DFT results

According to PET-OMAD-S (machine-learned potential), orthorhombic Pt3Ag (No. 47) has a bulk modulus B_0 of 215 GPa.

According to HISS, Na2Al2OSe3 (C2) has a bulk modulus B_0 of 37 GPa.

According to GGA-PBEsol, Mg3Be2CdTe6 (Cm) has a bulk modulus B_0 of 43 GPa.

According to HSE, hexagonal Hf2SiC (No. 194) has a bulk modulus B_0 of 172 GPa.

According to GGA-PBEsol, rhombohedral Zn2CdBeSe4 (No. 160) has a bulk modulus B_0 of 63 GPa.

According to GGA-PBEsol, hexagonal CuCdBa (No. 187) has a bulk modulus B_0 of 36 GPa.

According to SevenNet-l3i5 (machine-learned potential), orthorhombic CdCu2SiS2Se2 (No. 42) has a bulk modulus B_0 of 64 GPa.

According to PET-OMAD-S (machine-learned potential), triclinic WScCa2S3O3 (No. 1) has a bulk modulus B_0 of 73 GPa.

According to MACE-MPA-0 (machine-learned potential), rhombohedral Ti2NAs (No. 160) has a bulk modulus B_0 of 201 GPa.

According to GGA-PBEsol, tetragonal AlCuPt2 (No. 139) has a bulk modulus B_0 of 222 GPa.

At the MACE-MPA-0 (machine-learned potential) level, tetragonal ZrCdNa2O4 (No. 82) shows a bulk modulus B_0 of 51 GPa.

According to PET-MAD-S 1.6 (machine-learned potential), rhombohedral Ga2LiSc (No. 166) has a bulk modulus B_0 of 63 GPa.